Computed values

1. ruthenium nickel silicide RuNi3Si8 (No. 12): PBEsol mean distance from the Ni site to its 8 nearest neighbours 2.340 Å
2. NiIn4AuSn4 (C2): PBEsol mean distance from the Ni site to its 8 nearest neighbours 2.676 Å
3. intermetallic NiInSn (No. 8): LDA mean distance from the Ni site to its 8 nearest neighbours 2.633 Å